First-principles data

Li3Ga2 intermetallic [R-3m] by DFT-r2SCAN => N(E) within ~0.2 eV of E_F 0.175 states/eV per atom
Ti2Cd intermetallic [I4/mmm] by DFT-PBEsol => N(E) within ~0.2 eV of E_F 0.682 states/eV per atom, average v_F 2.792 10⁵ m/s, Voigt–Reuss–Hill shear modulus 37.24 GPa, Young's modulus E in the Hill approximation 99.79 GPa, elastic stiffness coefficient c11 210.0 GPa, elastic stiffness coefficient c12 31.14 GPa
hafnium tungsten carbide HfWC2 [P-3m1], same cell size and shape as HfTaC2 by DFT (LDA) => N(E) within ~0.2 eV of E_F 0.417 states/eV per atom, average v_F 3.731 10⁵ m/s
TiAgIrAl intermetallic [F-43m], same cell size and shape as TiRuIrAl by DFT (LDA) => N(E) within ~0.2 eV of E_F 0.822 states/eV per atom, average v_F 2.803 10⁵ m/s
beta′-ZnCu, +2% (111) biaxial strain by DFT-PBEsol => N(E) within ~0.2 eV of E_F 0.248 states/eV per atom, average v_F 13.23 10⁵ m/s, directionally averaged bare plasma frequency 9.682 eV, in-plane Drude plasma frequency 9.660 eV, Drude plasma frequency for light polarized along c 9.727 eV, orientation-averaged ρλ product 7.105 10⁻¹⁶ Ω m²
cubic ReO3, -3% (111) biaxial strain by DFT-r2SCAN (remark: doubtful) => N(E) within ~0.2 eV of E_F 0.206 states/eV per atom
gamma-SnCu3 by r²SCAN+SOC => N(E) within ~0.2 eV of E_F 0.205 states/eV per atom, average v_F 12.73 10⁵ m/s
SrTl intermetallic [Pm-3m] by DFT-PBEsol => N(E) within ~0.2 eV of E_F 0.567 states/eV per atom, average v_F 7.774 10⁵ m/s, Voigt–Reuss–Hill shear modulus 17.63 GPa, Young's modulus E in the Hill approximation 44.19 GPa, elastic stiffness coefficient c11 42.67 GPa, elastic stiffness coefficient c12 23.47 GPa
AuAgLi2 intermetallic [Fm-3m], same cell size and shape as AuAgZn2 by vdW-DF-cx => N(E) within ~0.2 eV of E_F 0.260 states/eV per atom, average v_F 9.985 10⁵ m/s, Voigt–Reuss–Hill shear modulus 23.56 GPa, Young's modulus E in the Hill approximation 62.18 GPa, elastic stiffness coefficient c11 68.62 GPa, elastic stiffness coefficient c12 52.01 GPa
Zr2Nb2CN [P4mm] by DFT-r2SCAN => N(E) within ~0.2 eV of E_F 0.579 states/eV per atom
AgCuTi2 intermetallic [P3m1], same cell size and shape as AgCuAl2 by WC => N(E) within ~0.2 eV of E_F 0.828 states/eV per atom, average v_F 2.044 10⁵ m/s
hcp Hf [P63/mmc] by DFT-PBEsol => N(E) within ~0.2 eV of E_F 0.797 states/eV per atom, average v_F 3.937 10⁵ m/s, directionally averaged bare plasma frequency 4.245 eV, in-plane Drude plasma frequency 4.160 eV, Drude plasma frequency for light polarized along c 4.410 eV, orientation-averaged ρλ product 13.53 10⁻¹⁶ Ω m²